Calculated properties

With DFT-PBEsol, we obtain for FeCoPt [C2/m] a near-Fermi-level density of states (DOS, window half-width ≈ 0.2 eV) of 0.939 states/eV per atom, a DOS spin polarization near E_F of -61.20 % and a highest spin moment of any atom of 2.739 μB.

Calculations on Pd₃Ge [Pm3̄m] with DFT (LDA) yield a ΔE_f of -0.42 eV per atom.